Calculated properties

1. trigonal Rb$_{2}$KAt$_{3}$ (P$\bar{3}$m1): r2SCAN meta-GGA formation energy from the elements -1.7 eV atom⁻¹
2. orthorhombic CdPbSTe (Pmm2): r2SCAN meta-GGA formation energy from the elements -0.5 eV atom⁻¹
3. tetragonal MgScAuPt (P4mm): DFT-LDA formation energy from the elements -0.9 eV atom⁻¹
4. orthorhombic Sr$_{2}$Cd$_{3}$O$_{5}$ (Immm): DFT (PBEsol) formation energy from the elements -1.7 eV atom⁻¹
5. trigonal PtPdTe$_{3}$S (P3m1): BEEF-vdW formation energy from the elements -0.3 eV atom⁻¹
6. cubic Ni$_{8}$N (Fm$\bar{3}$m): MACE-MPA-0 (machine-learned potential) formation energy from the elements 0.0 eV atom⁻¹
7. hexagonal SrZn$_{2}$ (P6/mmm): DFT (PBEsol) formation energy from the elements -0.2 eV atom⁻¹
8. cubic LaYIrPd (F$\bar{4}$3m): PET-OMat-S (machine-learned potential) formation energy from the elements -0.8 eV atom⁻¹
9. orthorhombic Pt$_{4}$AgTiCu$_{4}$ (Pmmm): MACE-MPA-0 (machine-learned potential) formation energy from the elements -0.3 eV atom⁻¹
10. orthorhombic Zn$_{3}$Cd$_{2}$In$_{2}$S$_{8}$ (F222): PBEsol+D3 (remark: doubtful: it includes the strain energy of another functional's geometry) formation energy from the elements -0.7 eV atom⁻¹
11. Cd3ZnS2Te2 (R3m): optB86b-vdW (remark: doubtful: it includes the strain energy of another functional's geometry) formation energy from the elements -0.5 eV atom⁻¹
12. trigonal CdHgSeTe (P3m1): DFT-LDA (remark: doubtful: it includes the strain energy of another functional's geometry) formation energy from the elements -0.2 eV atom⁻¹